First-principles data

PaAl3 (space group Pm-3m) | r2SCAN, from the Fermi surface | mean plasma frequency 5.94 eV